We ran r2SCAN on HSE06 geometries on a pair made of oxygen-site nitrogen and indium-site zinc (N_O–Zn_In) in bixbyite In2O3 (charge -1, spin 1/2, on the In site with 6 O at a mean 2.19 Å, about C1 symmetry, nucleus: In with 5 O at 2.15 to 2.28 Å and 1 N at 2.16 Å, 2.16 Å from the atom with the most spin) and found that its ¹¹⁵In nuclear quadrupole coupling constant is -118 MHz and its atomic spin population (Voronoi partitioning) is -0.006 electrons.